{"formula": "Si–N bond cleavage by aqueous H2F3⁻ in the silicon nitride cluster model Si(NH2)(OH)2-NHSiH3", "case": "3 additional explicit H₂O, etchant at 1 mol L⁻¹, associative reaction path", "xc": "B3LYP-D4/C-PCM", "remark": "this method missed its lab check; probably overstates the barrier, as another protonated group would leave first; ωB97M-V's Si-N barriers are far below those from measured etch rates", "Gibbs free energy increase at 25 °C between the two points that define the ωB97M-V barrier [kJ mol⁻¹]": 25.6}
{"formula": "zincblende silicon carbide", "case": "Fe replacing Si, 3C polytype, charge +1, spin 1/2, about D2d symmetry, nucleus: C with 4 Si at 1.89 Å, 4.74 Å from the atom with the most spin, mean of 8 alike", "xc": "HSE06", "remark": "the ground state is unsure; may be spin-contaminated", "principal ¹³C hyperfine coupling constant of smallest magnitude [MHz]": -0.83, "intermediate-magnitude principal value of the ¹³C hyperfine tensor [MHz]": -0.94, "A(¹³C) principal value (largest in magnitude) [MHz]": -4.35, "core-polarization contribution to the ¹³C isotropic hyperfine coupling constant [MHz]": 1.57}
{"formula": "clean (100) surface of TiN", "case": "C atom (bonded to 3 H and Al; one of 2 alike) of intact adsorbed AlHMe2, at a coverage of 0.86/nm²", "xc": "r2SCAN ΔSCF on r2SCAN+rVV10 geometries", "remark": "its lab check passed, but had no case like this; the hole is probably overscreened in this small cell", "C 1s core-level binding energy relative to E_F (calibrated against one experimental peak) [eV]": 284.66}
{"formula": "α-gallium nitride", "case": "F interstitial defect next to Li replacing Ga, N↑ − N↓ equivalent to 0 μB at q = -1 and 1 μB at q = -2", "xc": "DD-r2SCAN", "remark": "a lower electronic state was found; one vibration describes it poorly; from an extrapolated curve; such values missed their lab check", "Huang-Rhys parameter for charge state -2, from the relaxed geometry of charge state -1": 110}
{"formula": "clean GaP(001) (2×4) surface reconstructed with mixed dimers", "case": "reaction AsH2C(CH3)3(g) → AsHC(CH3)3* + H* (dissociative adsorption; AsHC(CH3)3 goes to the Ga atom and H to the P atom) at the two atoms of one dimer (bare Ga and bare P), periodic cell with a 2.36 nm² cross section", "xc": "HSE06-D3(BJ)//r2SCAN+rVV10", "remark": "r2SCAN+rVV10 missed its lab check on barriers", "E_act (adsorbed reactants → TS) [eV]": 0.94, "barrier height measured from the separated reactants [eV]": -0.09, "E_a (reverse) [eV]": 1.20}
{"formula": "C-substituted perovskite SrZrO3 (1 C on Zr sites per 8 formula units)", "case": "stress-relaxed, space-group P1, pseudocubic axes a ≤ b ≤ c, single-domain at 0 K, constant-strain conditions", "xc": "r2SCAN+rVV10 with PBEsol's Born charges and ε∞", "remark": "this method missed its lab check", "smallest principal static dielectric constant ε_s,min": 24.9, "median eigenvalue of the static permittivity tensor ε_s": 25.3, "largest principal static dielectric constant": 30.9}
{"formula": "wurtzite AlN", "sg": "P63mc", "case": "S on N's site next to a vacancy of Al, charge 0, spin 1, about Cs symmetry, nucleus: N with 3 Al at 1.88 to 1.89 Å, with the most spin, mean of 2 alike", "xc": "HSE06", "a_iso(¹⁴N) [MHz]": 15.1, "nitrogen-14 anisotropic hyperfine parameter (A∥ − a)/2 [MHz]": 18.7, "¹⁴N nuclear quadrupole coupling constant [MHz]": 5.45, "EFG asymmetry (V_xx − V_yy)/V_zz": 0.04, "net spin within the atom's Voronoi cell [electrons]": 0.824, "net s-electron spin within the atom's projector augmented-wave sphere [electrons]": 0.021}
{"formula": "the reaction CCHCH2CHC* → CCHCHCHC* + H* on Pt(111)", "xc": "rev-vdW-DF2", "remark": "not checked against measurements", "reaction energy relative to isolated adsorbed species, without coadsorbate interactions [eV]": 0.12}
{"formula": "gaseous Cr(CO)5(OH2)", "case": "name: aquapentacarbonylchromium", "xc": "binary-encounter-Bethe (BEB) theory on G0W0 levels//ωB97X-D3(BJ)", "remark": "not checked against measurements", "rate coefficient for ionization by electron impact (Maxwell–Boltzmann distribution, k_BT_e = 2 eV) [m³/s]": 8.8e-16, "rate coefficient for ionization by electron impact (Maxwell–Boltzmann distribution, k_BT_e = 3 eV) [m³/s]": 4.9e-15, "rate coefficient for ionization by electron impact (Maxwell–Boltzmann distribution, k_BT_e = 5 eV) [m³/s]": 2.7e-14, "rate coefficient for ionization by electron impact (Maxwell–Boltzmann distribution, k_BT_e = 10 eV) [m³/s]": 1.4e-13}
{"formula": "α-quartz silica", "sg": "P3221", "case": "S replacing O next to Hf replacing Si, charge -1, spin 1/2, about C1 symmetry, nucleus: Si with 4 O at 1.60 to 1.62 Å, 4.89 Å from the atom with the most spin", "xc": "r2SCAN on HSE06 geometries", "remark": "this charge is never the stable one", "net spin within the atom's Voronoi cell [electrons]": 0.009}
{"formula": "atomic I adsorbed on Al-terminated Al3Ta(110) precovered with 6.5 I per nm²", "case": "1.4 nm² cell", "xc": "optB88-vdW//rev-vdW-DF2", "remark": "the same calculation in rev-vdW-DF2 missed its lab check on clean surfaces; the layer rearranges into a higher form than its reference, and a lower one may exist; an adsorbed state may be short-lived; the layer has a lower arrangement that the search missed", "binding energy to the surface (negative if bound) [eV]": -1.45, "ΔE_ads relative to the clean surface (positive = weaker adsorption) [eV]": 1.46}
{"formula": "gaseous AlCl(OiPr)", "case": "name: chloro(isopropoxo)aluminium", "xc": "G0W0@ωB97X-D3(BJ)//ωB97X-D3(BJ)", "remark": "not checked against measurements", "binding energy of occupied level 1 counted down from the HOMO, degenerate levels counted once [eV]": 8.7, "binding energy of occupied level 2 counted down from the HOMO, degenerate levels counted once [eV]": 10.8, "binding energy of occupied level 3 counted down from the HOMO, degenerate levels counted once [eV]": 12.1, "binding energy of occupied level 4 counted down from the HOMO, degenerate levels counted once [eV]": 13.1, "binding energy of occupied level 5 counted down from the HOMO, degenerate levels counted once [eV]": 13.6, "binding energy of occupied level 6 counted down from the HOMO, degenerate levels counted once [eV]": 14.0}
{"formula": "N-on-O substitutional defect near the amorphous SiO2/amorphous InGaZnO4 heterointerface", "case": "1.3 Å deep in a-SiO2, measured from interface 1", "xc": "TASK", "remark": "one site in one model; one charge is only metastable; the same calculation in HSE06 missed its lab check", "thermodynamic charge-state transition energy (+1/0) measured from the valence band top of amorphous InGaZnO4 [eV]": -0.28}
{"formula": "reaction H2* + Cl* → HCl* + H* on Si-terminated Mo3Si(110) precovered with 8.9 Cl per nm²", "case": "simulation cell of 1.35 nm² in the surface plane", "xc": "harmonic transition-state theory on rev-vdW-DF2", "remark": "this method missed its lab check on clean surfaces' barriers; the layer rearranges into a higher form than its reference, and a lower one may exist; the barrier may be too low, as DFT didn't follow the whole path", "common logarithm of the rate constant of the forward reaction in s⁻¹ per site, at 200 °C and unit coverages": -0.1, "common logarithm of the rate constant of the forward reaction in s⁻¹ per site, at 300 °C and unit coverages": 1.6, "common logarithm of the rate constant of the forward reaction in s⁻¹ per site, at 400 °C and unit coverages": 2.7, "base-10 logarithm of the per-site reverse rate constant in s⁻¹ at 300 °C and unit coverages": -1.4}
{"formula": "loss of one H atom from adsorbed CH3OH to the Mo(110) surface, leaving CH2OH* and H*, at a PF3 precoverage of 3.6 per nm²", "case": "simulation cell of 1.12 nm² in the surface plane", "xc": "harmonic transition-state theory on rev-vdW-DF2", "remark": "this method missed its lab check on clean surfaces' barriers; any barrier to entering the layer is left out", "log₁₀ of the reaction probability per gas-surface collision at 300 °C, without blocking by the layer": -0.3}
{"formula": "hexagonal lanthanum oxide", "case": "C replacing O, N↑ − N↓ equivalent to 0 μB at q = +4 and 1 μB at q = +3, higher-lying local minimum at q = +3", "xc": "HSE06", "remark": "it has rearranged away from the named sites; one charge is never the lowest (negative U); an unsure charge correction", "generalised configuration coordinate offset ΔQ between the +4 and +3 charge states [amu^½ Å]": 3.54, "ΔR_max between charge states +4 and +3 [Å]": 0.16}
{"formula": "a shorted capacitor of polar (Pca21) Hf0.5Zr0.5O2 (001) between Mo(110) electrodes", "case": "8 cation planes thick, ordered alloy, bcc Mo strained to fit the film, abrupt single-domain model, polarization counted from cubic fluorite, with W in place of the metal of the electrode's first plane at its top interface, polarized away from the top interface, planes counted from the interface that the polarization points away from", "xc": "r2SCAN+rVV10", "remark": "not checked against measurements", "avg. cation Bader charge, cation plane no. 1 [e]": 2.44, "avg. cation Bader charge, cation plane no. 2 [e]": 2.67, "avg. cation Bader charge, cation plane no. 3 [e]": 2.67, "avg. cation Bader charge, cation plane no. 4 [e]": 2.67, "avg. cation Bader charge, cation plane no. 5 [e]": 2.67, "avg. cation Bader charge, cation plane no. 6 [e]": 2.67}
{"formula": "gas-phase reaction MoH2Cp2 + Si(OOH)(OSiH3)3 → MoH(OOSi(OSiH3)3)Cp2 + H2", "case": "second reactant: a molecular model of a hydroperoxide; surface modeled: silica", "xc": "ωB97M-V//ωB97X-D3(BJ)", "remark": "another of the model's groups binds in the highest saddle, which may lie too low", "Eckart tunnelling correction κ for the highest-energy TS at 100 °C": 1.2, "Eckart tunnelling correction κ for the highest-energy TS at 200 °C": 1.1, "Eckart tunnelling correction κ for the highest-energy TS at 300 °C": 1.1, "Eckart tunnelling correction κ for the highest-energy TS at 400 °C": 1.1}
{"formula": "the reaction Ru(dmbd)(CO)3* → Ru(CH3C(CH)C(CH2)CH3)(CO)3* + H* on Ru(10-15) precovered with 11.8 H per nm²", "case": "1.69 nm² cell, dmbd: 2,3-dimethylbutadiene", "xc": "rev-vdW-DF2", "remark": "this method missed its lab check on clean surfaces' barriers; an adsorbed state may be short-lived; it may split as it lands", "forward activation barrier from the adsorbed reactant [eV]": 0.84}
{"formula": "SiH2CH3 adsorbed on Si-terminated CoSi2(111) precovered with 3.6 CO per nm²", "case": "1.12 nm² cell", "xc": "RPBE//rev-vdW-DF2", "remark": "the same calculation in rev-vdW-DF2 missed its lab check on clean surfaces", "formation energy w.r.t. CH4(g) + SiH4(g) + H2(g) [eV]": 0.36, "ΔE_ads relative to the clean surface (positive = weaker adsorption) [eV]": 0.34}
{"formula": "CH3CHCHC* → CH3CCHC* + H* on Rh(100)", "xc": "r2SCAN+rVV10//rev-vdW-DF2", "remark": "the same calculation in rev-vdW-DF2 missed its lab check", "forward activation barrier from the adsorbed reactant [eV]": 0.72}
{"formula": "post-reactive complex for TaBr5 + Si2Cl6 → Ta(SiCl3)Br4 + SiBrCl3 (silylation, gas phase)", "case": "S = 0", "xc": "PW6B95-D3(BJ)//ωB97X-D3(BJ)", "remark": "not checked against measurements", "ΔH(298 K) relative to separated reactants [kJ mol⁻¹]": -5.0}
{"formula": "gaseous SeMe(NCO)", "case": "name: (isocyanato)(methyl)selenium", "xc": "binary-encounter-Bethe (BEB) theory on G0W0 levels//ωB97X-D3(BJ)", "remark": "not checked against measurements", "total electron-impact ionization cross section at 70 eV [Å²]": 11.8, "total electron-impact ionization cross section at 100 eV [Å²]": 11.6, "total electron-impact ionization cross section at 200 eV [Å²]": 9.28, "total electron-impact ionization cross section at 500 eV [Å²]": 5.48, "total electron-impact ionization cross section at 1000 eV [Å²]": 3.33}
{"formula": "solid Lu(C2H12B2N)3(thf) (C2H12B2N has SMILES [BH3-][N+]([BH3-])(C)C)", "case": "molecular solid crystallizing in P21/c, primitive cell containing 4 formula units", "xc": "PBE0-D4//rev-vdW-DF2", "remark": "the same calculation in rev-vdW-DF2 missed its lab check on differences between like compounds; melting and decomposition are ignored; this method overstates metal-organics' vapor pressures, on average over tenfold", "base-10 logarithm of the vapor pressure in Pa at 25 °C": -3.9, "base-10 logarithm of the vapor pressure in Pa at 200 °C": 4.0, "base-10 logarithm of the vapor pressure in Pa at 250 °C": 5.3, "base-10 logarithm of the vapor pressure in Pa at 300 °C": 6.4, "T_subl at p_sat = 1 Torr [K]": 414}